Within PBEsol ΔSCF on r²SCAN+rVV10 geometries, an O atom (in HO4Ru; bonded to H and Ru; accepting an H bond from O) of reacted RuO4 (turned into HO4Ru (with H from the slab, on Ge)) on germanium (100) surface (2×1) whose dimers each carry one hydrogen atom and one OH group, with all the groups on the same side of the row (coverage 0.78 × 10¹⁴ cm⁻²) (remark: not checked against measurements; other products may be lower) is found to have an O 1s binding energy shift relative to O bonded to Ru in gas-phase RuO4 of -3.43 eV.
Within r2SCAN, an O atom (bonded to 1 In and 2 Ga; 3.51 Å from the defect) (the higher in shift of 2 such) at an O vacancy (charge +2; the missing O was bonded to 2 In and 1 Ga; nearest metals In at 1.6 Å, Ga at 2.6 Å, In at 2.6 Å, Ga at 3.1 Å and Ga at 3.6 Å) in indium gallium oxide (amorphous, 1 In per 2 Ga) (remark: not checked against measurements; a learned potential made the glass; includes a lasting rearrangement of the glass; without the cell's charged background, about 0.2 eV higher per unit of positive charge; with the core hole its sign may differ) is found to have an initial-state oxygen 1s core-electron binding energy minus its mean value in the film without defects of -0.63 eV and an initial-state chemical shift of the O 1s XPS binding energy from the same atom's defect-free value of 0.02 eV.
Within rev-vdW-DF2, the band of the antisymmetric Si-N stretch of NH bonded to two Si (one mode per cell) at the reacting site before the step Ru(dmbd)(CO)3 → Ru(dmbd)(CO)2* + CO (dmbd = 2,3-dimethylbutadiene) on β-Si3N4(0001) with 6.0 NH2/nm² and 6.0 NH/nm² (in-plane cell area of 1.5 nm²) (remark: such values missed their lab check in r2SCAN+rVV10; less sure, as it couples to atoms that were held) is found to have a harmonic wavenumber of 926 cm⁻¹.
A Si dangling bond (backed by three Si) (charge 0; spin moment 1 μB; 0.8 Å into the Si from the interface; nearest its centre are Si at 0.0 Å, Si at 2.3 Å and Si at 2.3 Å) in a stack of SiO2-covered Si(001) was studied in PBEsol on HSE06 geometries (remark: atoms' shifts narrowly missed their lab check; one small model of the interface), where its Si 2p ΔBE due to the defect (initial state, single atom, r = 3.6 Å from the defect centre) equals 0.04 eV, its O 1s ΔBE due to the defect (initial state, single atom, r = 3.7 Å from the defect centre) equals 0.01 eV, its O 1s ΔBE due to the defect (initial state, single atom, r = 3.8 Å from the defect centre) equals -0.02 eV, its Si 2p ΔBE due to the defect (initial state, single atom, r = 3.8 Å from the defect centre) equals 0.02 eV, its defect-induced Si 2p XPS binding energy shift in the initial-state approximation, averaged over 2 atoms located 3.9 Å from the center of the defect equals -0.01 eV and its O 1s ΔBE due to the defect (initial state, single atom, r = 3.9 Å from the defect centre) equals 0.00 eV.
Within HSE06 on r²SCAN+rVV10 geometries, cubic rocksalt (B1) GaN with lithium and tantalum substituting 16.7% and 16.7% of the cations, respectively (σ = 0, single SQS configuration, Ga32Li8Ta8N48) (remark: not checked against measurements) is found to have a valence-band-edge shift from the wurtzite phase, referenced to the anions of -1.04 eV and a CBM offset from the wurtzite phase with alignment at the anions of 0.23 eV.
Within HSE06 on r²SCAN+rVV10 geometries, HfO2 (polar orthorhombic Pca2₁) doped with Al on 12.5% of the cation sublattice and charge-balanced by vacancies on 3.12% of O sites ((001) thin film, in-plane biaxial strain 0%, one Hf28Al4O62 quasirandom supercell, homogeneous ferroelectric switching along the polar/spacer layer-exchange path) (remark: not checked against measurements; a more distorted form of the stress-free polar phase is lower) is found to have a ΔEsw (switching barrier) of 12.8 meV per formula unit.
gaseous H3PO3 (name: phosphonic acid) was studied in binary-encounter-Bethe (BEB) theory on Hartree-Fock orbitals with an ωB97M-V threshold (remark: this method missed its lab check), where its peak electron-impact total ionization cross section (TICS) equals 7.62 Å².
An In atom (bonded to 6 O; 3.71 Å from the defect) at an O vacancy holding one H (charge -1; as H on metal; the missing O was bonded to 2 In and 1 Ga; nearest metals In at 1.6 Å, In at 2.1 Å, Ga at 2.4 Å, Zn at 3.6 Å and In at 3.9 Å) in amorphous In-Ga-Zn-O (In:Ga:Zn = 10:1:1) was studied in r2SCAN (remark: not checked against measurements; a learned potential made the glass; it may ionize in a larger cell; metals trap two of the electrons, and in HSE06 such forms are almost never as stable as charge +1; without the cell's charged background, about 0.2 eV higher per unit of positive charge; with the core hole its sign may differ), where its initial-state indium 1s core-electron binding energy minus its mean value in the film without defects equals 0.00 eV and its initial-state chemical shift of the In 1s XPS binding energy from the same atom's defect-free value equals -0.03 eV.
The indium-beryllium pair (In(Ga)–Be(Ga)) in beta-gallium sesquioxide (charge 0, spin 1/2, on the Ga site with 4 O at a mean 1.84 Å and the Ga site with 6 O at a mean 2.00 Å, about C1 symmetry, nucleus: O with 3 Ga at 1.83 to 1.95 Å, 2.96 Å from the atom with the most spin) was studied in r²SCAN on HSE06 geometries (remark: in a test radical the isotropic part was over 25% off the all-electron value), where its isotropic hyperfine parameter a for ¹⁷O equals -5.03 MHz and its anisotropic ¹⁷O hyperfine coupling constant b (A∥ = a + 2b) equals -4.95 MHz.
Within TASK, a C dangling bond (backed by three C, a C on a Si site of the top layer) with As in place of the C near the interface of SiO2 on the polar faces of 4H-SiC (model 4) (1.1 Å from the SiO2/4H-SiC(0001) Si-face interface (interface 1), on the 4H-SiC side) (remark: one site in one model; shallow levels aren't counted) is found to have a stable net charge throughout the forbidden gap of the 4H polytype of SiC of 0.00 e.
Within optB88-vdW on rev-vdW-DF2 geometries, an ordered monolayer of the thiol C6H5F9S (R-SH → RS* + ½ H2, R = 1H,1H,2H,2H-perfluorohexyl) on pristine (100) face of TiN (surface density 3.74 molecules per nm², 2 in each cell) (remark: this kind of calculation missed its lab check; such changes were mostly too negative; noisy by about 0.05 eV) is found to have a ΔΦ of 2.56 eV.
the H-elimination step cyclo[CCH2CH2CHCHCH2CHCH]* → cyclo[CCH2CH2CHCCH2CHCH]* + H* on an Rh(100) slab was studied in harmonic transition-state theory on r²SCAN+rVV10//rev-vdW-DF2 (remark: the same calculation in rev-vdW-DF2 missed its lab check on barriers), where its log10 kf(200 °C) in s⁻¹ equals 11.2, its log10 kf(300 °C) in s⁻¹ equals 11.5, its log10 kf(400 °C) in s⁻¹ equals 11.8 and its base-10 logarithm of the per-site reverse rate constant in s⁻¹ at 300 °C and unit coverages equals 7.7.
Within rev-vdW-DF2, AlH(CH3)2 adsorbed on the mixed aluminum/nickel-terminated (110) face of NiAl already covered with 3.2 PF3 species per square nanometer (in-plane cell area 0.94 nm²) (remark: this method missed its lab check on clean surfaces) is found to have an E_ads (negative if bound) of -1.61 eV and a change in adsorption energy relative to the clean surface (positive = weaker binding) of 0.17 eV.
Within ωB97M-V//ωB97X-D3(BJ), the bimolecular gas-phase insertion step SiHCl + SiCl4 → SiHCl2SiCl3 is found to have an Eckart tunneling coefficient of the highest-lying transition state at 100 °C of 1, an Eckart tunneling coefficient of the highest-lying transition state at 200 °C of 1, an Eckart tunneling coefficient of the highest-lying transition state at 300 °C of 1 and an Eckart tunneling coefficient of the highest-lying transition state at 400 °C of 1.
Within PBE0-D3(BJ)/SMD//B3LYP-D4, the aqueous etching reaction in which HF acts with HCl to split the Si–N bond of Si(OH)F2-NHSiH3 (a model cluster for Si3N4) (3 additional explicit water molecules, 1 M preassociated etchant, associative pathway) (remark: this method missed its lab check; the change with temperature is unreliable; ωB97M-V's Si-N barriers are far below those from measured etch rates) is found to have a log10 k (Eyring, per bond, k in s⁻¹, 80 °C, 1 M preassociated etchant) of 4.4.
Within r²SCAN+rVV10, the reaction NMe2* + H* → HNMe2 (ligand's removal by adsorbed hydrogen; following HNMe2 → NMe2* + H*) on pristine Ta(110) surface (A = 1.23 nm² per surface cell) (remark: not checked against measurements) is found to have an energy of reaction to the separated products of 2.71 eV, an E_rxn, adsorbed final state, no desorption of 1.27 eV and a desorption energy of the volatile product of 1.43 eV.